formula	system	theory	remark	result
amorphous HfO2 surface with an OH density of 6.7 nm⁻²	reaction O-H* + HfCpCl3 → O-HfCl3* + CpH (HfCpCl3 = trichloro(cyclopentadienyl)hafnium) at a full inhibitor layer of aniline (bound by aniline + OH* → C6H6N* + H2O; 4.2 per nm²), supercell area 1.19 nm², p_gas = 10 Pa	transition-state theory on rev-vdW-DF2//r²SCAN+rVV10	not checked against measurements; a surface atom is drawn up, over an unknown barrier; from a constrained structure, not a true saddle; one patch of a glass that a learned potential made; the final products' energy is unknown; the inhibitors move aside, over an unknown barrier; with estimated vibrations	log10 of the net turnover frequency in s⁻¹ at 150 °C, neglecting competing reactions -38.6; log10 of the net turnover frequency in s⁻¹ at 250 °C, neglecting competing reactions -31.6; log10 of the net turnover frequency in s⁻¹ at 350 °C, neglecting competing reactions -26.9
bare W(110) surface	reaction Y(MeCp)3 → C18H20Y* + H* (by C-H scission; Y(MeCp)3 = tris(methylcyclopentadienyl)yttrium) at a full inhibitor layer of aniline (bound by aniline → C6H6N* + ½ H2; 2.7 per nm²), less one molecule per cell,, in-plane cell area 1.48 nm²	optB88-vdW//r²SCAN+rVV10	not checked against measurements	reaction energy to the adsorbed products, relative to the separated reactants -1.76 eV
Mo(110), with half a layer of O in threefold hollows (2×1) versus amorphous Si3N4 with 4.3 NH2 and 4.3 NH per nm²	initial uptake of MoF6 with no inhibitor, P_prec = 10 Pa	transition-state theory on optB88-vdW//r²SCAN+rVV10 (no better than guessing on published processes)	r2SCAN+rVV10 missed its lab check on sticking probabilities; first steps on ideal surfaces, not a film's selectivity; one patch of a glass that a learned potential made; the limits are for a further step that takes 1 s or no time; the slab has a lower form; this approach missed its lab check on selectivity; uptake on O-covered Mo may be too high	lower bound of log₁₀(rA/rB) with A = O-covered Mo and B = Si3N4 at 400 °C 0.7; lower bound of log₁₀(rA/rB) with A = O-covered Mo and B = Si3N4 at 550 °C -2.3; upper limit of log10 of the uptake rate on oxygen-covered molybdenum over that on Si3N4 at 400 °C 1.8; upper limit of log10 of the uptake rate on oxygen-covered molybdenum over that on Si3N4 at 550 °C 2.4
O-terminated TiN(111) with 1 ML O on the sites of the next N layer and H on 1/3 of the O atoms	reaction C5H13O3Si* + H2O → C5H14O3Si + OH* at a full inhibitor layer of trimethoxy(propyl)silane (bound by Si(nPr)(OMe)3 + H* → SiC5H13O2* + CH4O; 1.8 per nm²), in-plane cell area 1.62 nm²	optB88-vdW//r²SCAN+rVV10	r2SCAN+rVV10 missed its lab check on layers' densities and losses; a higher saddle may lie on the way	ETS − EIS, with the adsorbed state as initial state (IS) 2.55 eV; ΔETS (vs. separated reactants) 1.84 eV
amorphous SiO2 surface with an OH density of 4.1 nm⁻²	reaction [C2H3O2]* + CoCp(CO)2 → [C2H3O2]Co(C5H5)(CO)* + CO (CoCp(CO)2 = dicarbonyl(cyclopentadienyl)cobalt) at a full inhibitor layer of acetic acid (bound by AcOH + OH* → C2H3O2* + H2O; 3.4 per nm²), supercell area 1.45 nm², p_gas = 10 Pa	transition-state theory on r²SCAN+rVV10	not checked against measurements; one patch of a glass that a learned potential made; the slab has a lower form; with estimated vibrations	Ea for desorption of the gaseous product (Arrhenius, 250 °C) 0.36 eV; log10 A (s⁻¹) for desorption of the gaseous product at 250 °C 14.8; log10[k_des(product) (s⁻¹)] at 250 °C 11.4
bare Ru(0001) surface	H2 adsorbed on a full inhibitor layer of benzaldehyde (bound by benzaldehyde → C7H5O* + ½ H2; 2.5 per nm²), in-plane cell area 1.57 nm²	rev-vdW-DF2//r²SCAN+rVV10	r2SCAN+rVV10 missed its lab check on layers' densities and losses; includes a rearrangement of the surface	non-dissociative adsorption energy (negative if bound) -0.04 eV
bare Cu(111) surface	reaction Ru(EtCp)2 → C14H17Ru* + H* (by C-H scission; Ru(EtCp)2 = bis(ethylcyclopentadienyl)ruthenium) at a full inhibitor layer of butyltrihydroxysilane (bound by Si(nBu)(OH)3 → SiC4H11O3* + ½ H2; 5.4 per nm²), less one molecule per cell,, in-plane cell area 1.48 nm²	optB88-vdW//r²SCAN+rVV10	not checked against measurements; a higher saddle may lie on the way; an unconfirmed saddle; the inhibitors move aside, over an unknown barrier; the reference layer relaxed to a lower form	ΔETS (vs. separated reactants) 2.33 eV; ETS − EIS, with the adsorbed state as initial state (IS) 3.10 eV; ΔE‡ shift of the TS level by the inhibitor (inhibited − uninhibited, best site on each) 2.15 eV
amorphous Al2O3 with 7.2 OH per nm²	H2 adsorbed on a full inhibitor layer of butyltrihydroxysilane (bound by Si(nBu)(OH)3 + OH* → SiC4H11O3* + H2O; 3.6 per nm²), 1.11 nm² cell, gas at 10 Pa	transition-state theory on r²SCAN+rVV10	this method missed its lab check on layers' densities and losses; one patch of a glass that a learned potential made; the slab has a lower form	log10 of the fractional coverage of physisorbed or chemisorbed intact molecules in equilibrium with the gas at 250 °C, not counting reactions -7.7
silicon (100)-(2×1) surface in which every dimer carries one OH group and one hydrogen atom (OH always on the same side of the row)	reaction Ru(tmm)(CO)3 → Ru(tmm)(CO)2* + CO (Ru(tmm)(CO)3 = tricarbonyl(trimethylenemethane)ruthenium) at a full inhibitor layer of (dimethylamino)trimethylsilane (bound by SiMe3(NMe2) + H* → SiC3H9* + C2H7N; 3.4 per nm²), less one molecule per cell,, supercell area 1.18 nm², p_gas = 10 Pa	transition-state theory on optB88-vdW//r²SCAN+rVV10	not checked against measurements; from a constrained structure, not a true saddle; with estimated vibrations	Arrhenius activation energy referenced to the adsorbed state at 250 °C 1.92 eV; log10(k/s⁻¹) from the adsorbed state at 250 °C -5.3; decadic logarithm of the reverse reaction rate constant, k in s⁻¹, at 250 °C 11.7; log10 of the reaction probability at 250 °C -14.6